Calculated properties

Crystal, Space group, Case, Theory, Remark, Result
hexagonal W₂MoN₃, "P-6m2, hexagonal", -, MACE-MPA-0 (machine-learned potential), -, lowest optical phonon at the zone centre (negative if imaginary) 111.9 cm⁻¹
rhombohedral MgZn₄S₄Se, "R3m, rhombohedral", +3% uniaxial strain parallel to [0001], MACE-MPA-0 (machine-learned potential), -, "energy relative to the unstrained cell 6.041 meV/atom; uniaxial stress, positive in tension 3.013 GPa"
tetragonal TaWSe₈, "P422, tetragonal", -, DFT-PBE, -, elastic constant C33 137.2 GPa; elastic constant C44 19.64 GPa
high tridymite (silica), -, biaxially strained by +1% in the (0001) plane, non-SCC DFTB (tight binding), -, "energy relative to the unstrained cell 2.973 meV/atom; mean in-plane stress, positive in tension 2.920 GPa"
monoclinic HfPtSe₄, "P2/m, monoclinic", biaxially strained by -1.6% in the (100) plane, MACE-MPA-0+D3(BJ) (machine-learned potential), -, "energy relative to the unstrained cell 3.279 meV/atom; mean in-plane stress, positive in tension -1.430 GPa"
orthorhombic MgZn₂O₃, "F222, orthorhombic", -, SevenNet-0 (machine-learned potential), -, volume 12 Å³ per atom
rhombohedral MnZnTe₂, "R3m, rhombohedral", -, DFT-PBE, not the ground state; doubtful: it includes the strain energy of another functional's geometry, formation energy -0.2 eV per atom
Na2CdSe2, Ibam, -, mBJ, -, hole mass (harmonic mean over directions) 0.838 m_e
trigonal La₂Y₂Sc₂O₉, "P3m1, trigonal", keeping the La₂Y₂Lu₂O₉ lattice, DFT-PBE, -, mean electron effective mass 1.57 electron masses
L12 Pt3Mn, Pm-3m, -, DFT-PBEsol, without LO-TO splitting, highest zone-center phonon frequency 210 cm⁻¹
CdHgSSe, P3m1, -, Stillinger-Weber (force field), without LO-TO splitting, highest zone-center phonon frequency 357 cm⁻¹
hexagonal Hf₆FeTeS, "P-6, hexagonal", -, DFT-r2SCAN, -, formation energy -0.5 eV per atom